DFT results

compound  space group  theory  result
Ir₃Cu  R3̄m  r²SCAN  rms electron velocity at the Fermi level 6.67 10⁵ m/s; unscreened plasma frequency along a 8.25 eV; Drude plasma frequency for E ∥ b 8.25 eV; c-axis plasma frequency 6.14 eV
LiScTe₂(0001) surface  P3̄m1  r²SCAN  VBM depth below vacuum 3.4 eV